Computed values

MnLiPO4 (space group Pna2_1, orthorhombic) by HSE06 => computed least direct gap 5.30 eV, density 2.94 g/cm³ [measured: MnLiPO4 (lithiophilite, Pnma): density = 3.34 g/cm³]
IrSbP (space group Pc, monoclinic) by HSE06 => computed least direct gap 1.49 eV
sodium iron oxide Na3FeO4 (space group P2/c, monoclinic) by r²SCAN => computed least direct gap 1.66 eV
NbSe2ICl (space group P-1, triclinic) by HSE06 => computed least direct gap 1.95 eV
dysprosium sulfide Dy2S3 (space group R-3c, rhombohedral) by HSE06 (remark: 4f levels left out) => computed least direct gap 3.62 eV [measured: Dy2S3 (Th3P4 type, I-43d): optical gap = 3.0 eV (approximate absorption edge, composition near Dy2S3)]
Bi2Pb2O4S (space group Cmmm, orthorhombic) by HSE06 => computed least direct gap 1.24 eV
Li2GeAs2 (space group C2/c, monoclinic) by HSE06 => computed least direct gap 0.99 eV
K7Ba4Bi5 (space group I-4) by HSE06 => computed least direct gap 1.24 eV